{"compound": "TiN(111)/orthorhombic Hf0.5Zr0.5O2/TiN(111) stack with 5.6 additional O atoms per nm²", "system": "N atom (bonded to 6 Ti at 2.08 to 2.15 Å; 3.0 Å from the defect's centre; 1.1 Å into the electrode from the electrode's outer plane that the polarization points away from) at an O vacancy (1.3 Å outside the electrode's outer plane that the polarization points away from) in a stack", "method": "PBEsol ΔSCF on r2SCAN geometries", "remark": "atoms' shifts narrowly missed their lab check; one small model of the interface; the oxide has a head-to-head domain wall", "N 1s BE (vs. EF, calibrated to one measured line) [eV]": 397.70, "N 1s core-level shift relative to the mean binding energy inside the defect-free electrode [eV]": 0.46, "nitrogen 1s chemical shift excluding final-state screening, referred to the average photoemission line inside the electrode when the defect is not present [eV]": 0.34, "screening term of ΔBE(N 1s) vs. avg. BE inside the electrode without the defect [eV]": 0.12}
{"compound": "α-cristobalite SiO2(101) with single silanols (one OH per surface Si) at 4.9 per nm²", "system": "reaction O-GaMe2* + H2O + H2O → O-GaMe(OH)* + CH4 + H2O (co-reactant's ligand exchange; following O-H* + GaMe3 → O-GaMe2* + CH4; the grafted Ga is bonded to one O and one OH of the surface), 1.63 nm² supercell", "method": "r2SCAN+rVV10", "transition-state interatomic distance of the H–O bond made in the reaction [Å]": 1.00, "transition-state interatomic distance of the H–C bond made in the reaction [Å]": 1.41, "transition-state interatomic distance of the Ga–O bond made in the reaction [Å]": 1.89, "TS bond length of the shorter of the two O–H bonds that are cleaved [Å]": 1.25, "R(O-H) in the transition-state geometry, longer of the two bonds broken [Å]": 1.65, "R(Ga-C) in the transition-state geometry, bond broken [Å]": 2.13}